| crystal | symmetry | system | theory | remark | result | experimental value |
|---|---|---|---|---|---|---|
| rock-salt GaN | Fm-3m | (001) surface, 10.6 Å film | DFT-r2SCAN | - | electron affinity χ 4.42 eV | GaN (P63mc): electron affinity 4.1 eV (n-type) |
| ThCr2Si2-type BaRh2As2 | I4/mmm | (101) surface, 3.8 Å film | DFT-r2SCAN | - | workfunction 4.33 eV | - |
| wurtzite MgO | P63mc | Al substituting for Mg, 1 in 18 | TPSS | doubtful: it includes the strain energy of another functional's geometry | substitutional energy 0.62 eV | - |
| wurtzite indium monophosphide(11-20) slab | - | slab thickness = 4.2 Å | DFT-r2SCAN | - | surface energy per unit area 0.55 J/m² | InP (F-43m): surface energy 0.86 J/m² ((110) face, fracture surface energy) |
| ordered ZnS0.5Se0.5(11-20) slab | R3m | slab thickness = 3.9 Å | HSE06@PBE | - | computed bandgap 3.65 eV | - |
| CuSn4 | Ccce | - | DFT-PBEsol | - | lattice constant a 6.281 angstrom; lattice constant b 11.80 angstrom; c-axis length 6.271 angstrom; ρ_calc 7.693 g/cm³; average nearest-neighbour interatomic distance 2.752 angstrom; separation of the closest pair of atoms 2.752 angstrom | - |
| FeCo | - | film with its surfaces parallel to the (110) planes, t ≈ 8 Å, outermost Fe atoms replaced with Ti | DFT (LDA) | - | workfunction 4.57 eV | - |
| Al2NiRu(110) slab | P4/mmm | slab thickness = 4.2 Å | DFT-PBEsol | - | workfunction 4.85 eV | - |